First-principles data

Q: What does DFT-r2SCAN give for Ta substituting for Si at the coincidence interface of Si-terminated CoSi2(111) with Ta-terminated WC-type TaN(0001) (most stable site, one solute atom per 0.86 nm², matched at 7:12 surface cells, rotated by 10.9°, TaN strained by -2.2% and -2.2%) (remark: an idealized interface, with no sites tried inside the TaN)?
A: The shortest Ta-Co distance from the solute is 2.36 Å, the shortest Ta-Si distance from the solute is 2.67 Å, the Bader charge of the Ta solute is 1.34 e, the Hirshfeld magnetic moment of the Ta solute is 0.00 μB and the Voronoi volume of the Ta solute is 14.7 Å³.